Computed values

Compound & Symmetry & System & Theory & Remark & Result \\
\hline
amorphous solid HfN & - & melt-quenched, atoms at rest & LDA + Kubo-Greenwood on PBEsol geometries & the same calculation in r2SCAN missed its lab check on glasses; the true value may be far higher, owing to localization; a learned potential made the glass & residual resistivity 382 μΩ cm \\
the reaction SiI3CH2CHCH2* → CH2CHCH2* + SiI3* on Si-terminated NiSi2(111) & - & - & optB88-vdW//rev-vdW-DF2 & not checked against measurements & reaction energy (each species adsorbed separately) -0.71 eV \\
gaseous SiBr4 & - & from the crystal with space group Pa-3, 8 formula units per primitive cell & rev-vdW-DF2 & - & dipole moment 0.00 D; lowest harmonic wavenumber 81 cm-1; mean Si-Br bond length 2.211 Å \\
diamond cubic elemental silicon & Fd-3m, No. 227 & Au substitutional next to a N substitutional, charge -1, spin 1/2, about Cs symmetry, nucleus: Au with 3 Si at 2.36 to 2.38 Å, part of the defect and with the most spin & PBEsol on HSE06 geometries & - & net spin on the atom (in its Voronoi cell) 0.168 electrons \\
gas-phase reaction cyclo[CH(CH2CH3)CH2CH2CH2CH2CH2] → cyclo[CH2CH2CH2CH2CH2CH] + C2H5 & - & - & r2SCAN+rVV10//PBE0-D3(BJ) & - & reaction enthalpy at 298 K 323.7 kJ/mol \\
NH$_{3}$* on Mo(111) & - & - & RPBE//rev-vdW-DF2 & the same calculation in rev-vdW-DF2 missed its lab check on binding energies & harmonic free energy of adsorption at 10 Pa (200 °C) 0.41 eV; harmonic free energy of adsorption at 10 Pa (300 °C) 0.62 eV; harmonic free energy of adsorption at 10 Pa (400 °C) 0.83 eV \\
the gas-phase reaction Hf(CH3O)3Cp + Si(NH2)4 → Hf(CH3O)3(NH2) + Si(NH2)3(cyclo[CHCHCHCHCH]) & - & second reactant: a molecular model of an amino group; surface modeled: silicon nitride & ωB97M-V//ωB97X-D3(BJ) & not checked against measurements; another of the model's groups binds in the highest saddle, which may lie too low & transition-state enthalpy at 298 K (relative to the separated reactants, singlet path, step 1 of 2) 84.0 kJ/mol \\
a free-standing (112) film of 8 cation layers cut from tetragonal (P42/nmc) Hf0.5Zr0.5O2 & - & indexed on a 3.6 × 3.6 × 5.2 Å cell, Hf and Zr in alternate planes, with 1 × (O replaced by NH) on each face per 37 Å² cell & HSE06 on r2SCAN+rVV10 geometries & not checked against measurements; it may have no barrier to the lower form; only metastable & surface energy (mean of both faces, relative to the crystal and free NH3 and H2O at 0 K) 2.0 J/m2; energy relative to the bulk monoclinic (P21/c) phase and free NH3 and H2O at 0 K 692.4 meV per cation \\
clean TiN(100) & - & MoCl5 adsorbed on a full inhibitor layer of 3-hexyne (bound by hexyne → C6H9* + ½ H2; 2.8 per nm²), 1.78 nm² cell & transition-state theory on optB88-vdW//r2SCAN+rVV10 & not checked against measurements; with estimated vibrations & Arrhenius activation energy of molecular desorption (400 °C) 2.21 eV; log10 of the rate constant of molecular desorption in s⁻¹ (250 °C) -2.1; log10 of the rate constant of molecular desorption in s⁻¹ (400 °C) 2.7; log10 of the rate constant of molecular desorption in s⁻¹ (550 °C) 5.7 \\
HCOOH* → COOH* + H* on EtCp-precovered Ru(0001) (1.9 EtCp/nm²) & - & 1.59 nm² cell & harmonic transition-state theory on RPBE//rev-vdW-DF2 & - & log10 of the forward rate constant in s⁻¹ (200 °C) 4.7; log10 of the forward rate constant in s⁻¹ (300 °C) 6.1; log10 of the forward rate constant in s⁻¹ (400 °C) 7.1; log10 of the backward rate constant in s⁻¹ (300 °C, per site at unit coverages) 1.2 \\
gas-phase abstraction Si(CH3)3(N(CH3)2) + OH → Si(CH2)(CH3)2(N(CH3)2) + H2O & - & - & ωB97X-D3(BJ) & - & C-H distance (reacting bond in the first reactant) 1.10 Å; C-H Mayer bond order (reacting bond in the first reactant) 0.92; Hirshfeld charge on the C at the reaction site in the first reactant -0.24 e \\
wurtzite AlN & P63mc & interstitial O, charge 0, atom: Al with 1 O at 1.73 Å and 3 N at 1.86 to 1.88 Å, 1.7 Å from the defect & PBEsol ΔSCF on r2SCAN geometries & such values missed their lab check, which had only other elements & core-level Al 2p binding-energy shift (relative to the perfect crystal) 0.05 eV \\
amorphous InGaZnO_x (In/Ga/Zn molar ratio 1/3/6) & - & O atom (neighbours Ga at 1.82 Å (which has 4 O), In at 2.03 Å (5 O), Zn at 2.16 Å (5 O)), defect-free, quenched sample 1, 1 eV broadening, energy scale calibrated to ZnO's measured peak & LAK with a full core hole on r2SCAN geometries & not checked against measurements; a learned potential made the glass & peak cross-section of the O K-edge absorption (1st of 3 peaks) 0.89 Mb; peak cross-section of the O K-edge absorption (2nd of 3 peaks) 0.59 Mb; peak cross-section of the O K-edge absorption (3rd of 3 peaks) 0.45 Mb \\
bare Cu(111) versus hydroxylated monoclinic ZrO2(-111), with 4.5 bridging OH per nm² & - & initial uptake of HfCl4 after the inhibitor butylphosphonic acid (100 Pa; a full layer wherever it stays), precursor at 10 Pa & transition-state theory on rev-vdW-DF2//r2SCAN+rVV10 (no better than guessing on published processes) & this method missed its lab check on sticking probabilities; first steps on ideal surfaces, not a film's selectivity; the limits are for a further step that takes 1 s or no time; this approach missed its lab check on selectivity; uptake on Cu(111) is rough; uptake on ZrO2 is rough & lower limit of log10 of the uptake rate on Cu(111) over that on ZrO2 (150 °C) -11.0; lower limit of log10 of the uptake rate on Cu(111) over that on ZrO2 (250 °C) -11.3; lower limit of log10 of the uptake rate on Cu(111) over that on ZrO2 (350 °C) -11.6; upper limit of log10 of the uptake rate on Cu(111) over that on ZrO2 (150 °C) -4.4; upper limit of log10 of the uptake rate on Cu(111) over that on ZrO2 (250 °C) -3.5; upper limit of log10 of the uptake rate on Cu(111) over that on ZrO2 (350 °C) -2.9 \\
dissociation of adsorbed CH$_{3}$CH$_{2}$CHC into CH$_{3}$CHCHC* and H* on Al-terminated θ-CuAl$_{2}$(001) & - & - & rev-vdW-DF2 & this method missed its lab check & activation barrier from the adsorbed reactant 0.91 eV \\
N(CH$_{3}$)$_{2}$/t-MoSi$_{2}$(112), Si-terminated surface & - & 1.24 nm² cell & rev-vdW-DF2 & the surface itself rearranges; a forced packing, past saturation & work function (7.3 per nm²) 3.18 eV; mean Bader charge per adsorbate (7.3 per nm²) -0.76 e \\